At the r²SCAN level, an N vacancy decorated with 2 F atoms in the interfacial region of Si3N4 on the polar faces of Al0.25Ga0.75N (1.2 Å into the a-Si3N4 layer from interface 1 with the (0001) metal face of Al0.25Ga0.75N) (remark: one site in one model; shallow levels aren't counted) shows a stable charge state q for EF anywhere in the Al0.25Ga0.75N band gap of 1 e.